- TaTi$_{3}$Si$_{4}$C$_{8}$ in R3m, no. 160, at 4 GPa: r2SCAN meta-GGA DOS within ~0.4 eV of E$_{F}$ 0.163 states/eV per atom